Crystal; Symmetry; Functional; Result
ZnBeTe2; R3m; r²SCAN+rVV10; "m*_DOS (electrons) 0.95 m0; N_c at 300 K 2.3e+19 cm⁻³; energy separation to the next conduction band 0.21 eV; hole effective mass 0.42 m0; density-of-states mass m_d* for holes 1.0 m0; effective DOS N_v (T = 300 K) 2.7e+19 cm⁻³"
monoclinic SbH₄PO₄F₆; No. 15; r²SCAN+rVV10; "m*_DOS (electrons) 0.91 m0; N_c at 300 K 2.2e+19 cm⁻³; energy separation to the next conduction band 0.16 eV; hole effective mass 18 m0; density-of-states mass m_d* for holes 11 m0; effective DOS N_v (T = 300 K) 9.5e+20 cm⁻³"
monoclinic (NO₂)RhF₆; No. 10; r²SCAN+rVV10; "m*_DOS (electrons) 15 m0; N_c at 300 K 1.5e+21 cm⁻³; E(next same-spin CB) − E(lowest CB) 0.00 eV; hole effective mass 46 m0; density-of-states mass m_d* for holes 27 m0; effective DOS N_v (T = 300 K) 3.4e+21 cm⁻³"
orthorhombic La₂GeNbN₅; No. 36; r²SCAN; "m*_DOS (electrons) 0.59 m0; N_c at 300 K 1.1e+19 cm⁻³; energy separation to the next conduction band 0.85 eV; hole effective mass 1.5 m0; density-of-states mass m_d* for holes 3.1 m0; effective DOS N_v (T = 300 K) 1.4e+20 cm⁻³"
tetragonal RaFe₂Se₄; No. 87; r²SCAN+rVV10; "m*_DOS (electrons) 5.6 m0; N_c at 300 K 3.3e+20 cm⁻³; E(next same-spin CB) − E(lowest CB) 0.05 eV; hole effective mass 1.5 m0; density-of-states mass m_d* for holes 5.9 m0; effective DOS N_v (T = 300 K) 3.6e+20 cm⁻³"
tetragonal Ba₂EuO₃Br; No. 129; r²SCAN; "m*_DOS (electrons) 3.6 m0; N_c at 300 K 1.7e+20 cm⁻³; E(next same-spin CB) − E(lowest CB) 0.03 eV; separation between the spin-up and spin-down conduction band minima 2.39 eV; hole effective mass 3.5 m0; density-of-states mass m_d* for holes 2.9 m0"
trigonal Zn₂MnTe₃; No. 156; r²SCAN+rVV10; "m*_DOS (electrons) 0.95 m0; N_c at 300 K 2.3e+19 cm⁻³; E(next same-spin CB) − E(lowest CB) 0.02 eV; hole effective mass 0.64 m0; density-of-states mass m_d* for holes 1.4 m0; effective DOS N_v (T = 300 K) 4e+19 cm⁻³"
orthorhombic Cu₄ZnFeGe₂S₈; No. 38; r²SCAN; "m*_DOS (electrons) 8.6 m0; N_c at 300 K 6.3e+20 cm⁻³; E(next same-spin CB) − E(lowest CB) 0.00 eV; hole effective mass 1.5 m0; density-of-states mass m_d* for holes 2.2 m0; effective DOS N_v (T = 300 K) 8e+19 cm⁻³"
tetragonal DyErCu₂O₂Se₂; No. 99; r²SCAN; "m*_DOS (electrons) 0.26 m0; N_c at 300 K 3.4e+18 cm⁻³; energy separation to the next conduction band 0.60 eV; hole effective mass 0.82 m0; density-of-states mass m_d* for holes 2.5 m0; effective DOS N_v (T = 300 K) 1e+20 cm⁻³"
trigonal Y₆MnSn₂S₁₄; No. 143; r²SCAN; "m*_DOS (electrons) 4.0 m0; N_c at 300 K 2e+20 cm⁻³; E(next same-spin CB) − E(lowest CB) 0.00 eV; hole effective mass 31 m0; density-of-states mass m_d* for holes 15 m0; effective DOS N_v (T = 300 K) 1.5e+21 cm⁻³"
Li2CdNiF6; R3; r²SCAN+U; "m*_DOS (electrons) 0.38 m0; N_c at 300 K 5.9e+18 cm⁻³; E(next same-spin CB) − E(lowest CB) 0.90 eV; separation between the spin-up and spin-down conduction band minima 0.07 eV; hole effective mass 20 m0; density-of-states mass m_d* for holes 21 m0"
cubic ThNH; No. 216; r²SCAN; "m*_DOS (electrons) 2.3 m0; N_c at 300 K 8.9e+19 cm⁻³; energy separation to the next conduction band 1.62 eV; hole effective mass 0.74 m0; density-of-states mass m_d* for holes 3.4 m0; effective DOS N_v (T = 300 K) 1.6e+20 cm⁻³"
SrTcO3; Pnma; r²SCAN; "m*_DOS (electrons) 2.3 m0; N_c at 300 K 9e+19 cm⁻³; E(next same-spin CB) − E(lowest CB) 0.00 eV; hole effective mass 2.8 m0; density-of-states mass m_d* for holes 11 m0; effective DOS N_v (T = 300 K) 8.5e+20 cm⁻³"
triclinic Ba₂MoO₅; No. 1; r²SCAN; "m*_DOS (electrons) 7.1 m0; N_c at 300 K 4.7e+20 cm⁻³; energy separation to the next conduction band 0.00 eV; hole effective mass 7.7 m0; density-of-states mass m_d* for holes 15 m0; effective DOS N_v (T = 300 K) 1.5e+21 cm⁻³"
rhombohedral CaOsF₆; No. 148; r²SCAN; "m*_DOS (electrons) 28 m0; N_c at 300 K 3.6e+21 cm⁻³; E(next same-spin CB) − E(lowest CB) 0.00 eV; hole effective mass 37 m0; density-of-states mass m_d* for holes 17 m0; effective DOS N_v (T = 300 K) 1.8e+21 cm⁻³"
orthorhombic GeH₂SI₂; No. 36; r²SCAN+rVV10; "m*_DOS (electrons) 1.8 m0; N_c at 300 K 6e+19 cm⁻³; energy separation to the next conduction band 0.13 eV; hole effective mass 0.68 m0; density-of-states mass m_d* for holes 2.4 m0; effective DOS N_v (T = 300 K) 9.5e+19 cm⁻³"